r²SCAN gives Pd2Y2Si in C2/c a CIE 1976 lightness of 77, an a* coordinate in CIELAB color space of -1, a CIE b* of 7 and a chroma (C*ab) of 8.
r²SCAN predicts that Y3CoGa3Sn2 in P-62m has a CIE 1976 lightness of 78, an a* coordinate in CIELAB color space of 0.00, a CIE b* of -2 and a chroma (C*ab) of 2.
r²SCAN predicts that RhRuSrP2 in I-4m2 has a CIE 1976 lightness of 71, an a* coordinate in CIELAB color space of 1, a CIE b* of 4 and a chroma (C*ab) of 4.
r²SCAN gives Zn6Ag5La3 in Immm a CIE 1976 lightness of 84, an a* coordinate in CIELAB color space of 1, a CIE b* of 5 and a chroma (C*ab) of 5.
r²SCAN predicts that Zn8CuNi2 in C2/m has a CIE 1976 lightness of 82, an a* coordinate in CIELAB color space of 1, a CIE b* of -2 and a chroma (C*ab) of 2.
r²SCAN predicts that Y2Ge3 in P4/mbm has a CIE 1976 lightness of 78, an a* coordinate in CIELAB color space of 4, a CIE b* of 3 and a chroma (C*ab) of 5.
r²SCAN gives Sc5ZrZn4 in P4/mmm a CIE 1976 lightness of 75, an a* coordinate in CIELAB color space of 1, a CIE b* of 1 and a chroma (C*ab) of 1.
r²SCAN predicts that Pd9Sc2Ca in P4/mmm has a CIE 1976 lightness of 80, an a* coordinate in CIELAB color space of -7, a CIE b* of -5 and a chroma (C*ab) of 9.
r²SCAN predicts that Sc2C in P-3m1 has a CIE 1976 lightness of 64, an a* coordinate in CIELAB color space of 2, a CIE b* of 5 and a chroma (C*ab) of 5.
r²SCAN predicts that ZnTm in Pm-3m has a CIE 1976 lightness of 77, an a* coordinate in CIELAB color space of -2, a CIE b* of 2 and a chroma (C*ab) of 2.
r²SCAN gives La5PdSn2 in Pbam a CIE 1976 lightness of 75, an a* coordinate in CIELAB color space of 2, a CIE b* of 2 and a chroma (C*ab) of 3.
r²SCAN predicts that Al3Au4CuY2 in P-4m2 has a CIE 1976 lightness of 80, an a* coordinate in CIELAB color space of 3, a CIE b* of 20 and a chroma (C*ab) of 21.
r²SCAN predicts that ZnIr6Hf5 in Immm has a CIE 1976 lightness of 75, an a* coordinate in CIELAB color space of 1, a CIE b* of 3 and a chroma (C*ab) of 3.
r²SCAN gives PbNi2Ho2 in Cmmm a CIE 1976 lightness of 77, an a* coordinate in CIELAB color space of 3, a CIE b* of -2 and a chroma (C*ab) of 3.
r²SCAN predicts that MoVN2 in P63/mmc has a CIE 1976 lightness of 73, an a* coordinate in CIELAB color space of 0.00, a CIE b* of 4 and a chroma (C*ab) of 4.
r²SCAN gives Ru2MoV5 in I4/mmm a CIE 1976 lightness of 82, an a* coordinate in CIELAB color space of 2, a CIE b* of 1 and a chroma (C*ab) of 2.
r2SCAN+rVV10 gives Sc5GeBi4 in I4/m a CIE 1976 lightness of 72, an a* coordinate in CIELAB color space of 0.00, a CIE b* of -3 and a chroma (C*ab) of 3.
r²SCAN gives ZnAu2Hf in P63/mmc a CIE 1976 lightness of 72, an a* coordinate in CIELAB color space of 0.00, a CIE b* of -4 and a chroma (C*ab) of 4.
r²SCAN gives Al2RhSr in Cmcm a CIE 1976 lightness of 76, an a* coordinate in CIELAB color space of 5, a CIE b* of 14 and a chroma (C*ab) of 15.
r²SCAN predicts that RhPtZn in Cm has a CIE 1976 lightness of 85, an a* coordinate in CIELAB color space of 0.00, a CIE b* of 5 and a chroma (C*ab) of 5.
r²SCAN predicts that Cu2Ba3Si4 in C2/m has a CIE 1976 lightness of 64, an a* coordinate in CIELAB color space of 3, a CIE b* of -3 and a chroma (C*ab) of 4.
r²SCAN gives InAuPd2Sc4 in R-3m a CIE 1976 lightness of 68, an a* coordinate in CIELAB color space of 2, a CIE b* of 7 and a chroma (C*ab) of 7.
r²SCAN predicts that SnAuNb2 in I4/mmm has a CIE 1976 lightness of 77, an a* coordinate in CIELAB color space of 0.00, a CIE b* of 0.00 and a chroma (C*ab) of 0.00.
r²SCAN gives AgCoCaGe in P4/nmm a CIE 1976 lightness of 75, an a* coordinate in CIELAB color space of 3, a CIE b* of 8 and a chroma (C*ab) of 8.